First-principles data

Task: estimate the HSE12s+SOC result for HfSeH2 (R-3m).
Answer: theoretical band gap E_g 1.3 eV

Q: What does DFT-LDA give for titanium-site tungsten (WTi) in Ti2NbN3 (Immm) (10% W doping, -2% biaxial strain in the (010) plane)?
A: The electronic DOS in a window of about ±0.4 eV centered on the Fermi energy is 0.383 states/eV per atom.